Calculated properties

HSE06 predicts that Ca2PdPt [Fm-3m] has a density of states within about 0.2 eV of the Fermi level of 0.232 states/eV per atom.

rVV10 gives HfPbSe<sub>3</sub>Te [P3m1] (+0.8% biaxial strain parallel to (0001)) a density of states within about 0.2 eV of the Fermi level of 0.314 states/eV per atom, an energy relative to the unstrained cell of 0.899 meV/atom and a mean in-plane stress, positive in tension of 0.649 GPa.